First-principles data

[AFQMC on the volume (against r2SCAN)] Ba2ZrS4 [I4/mmm]: relative AFQMC correction to the equilibrium volume = -2.3 %